First-principles data

monoclinic CrLi₂MoS₄ (P2/m) | r2SCAN meta-GGA | volume 16 Å³/atom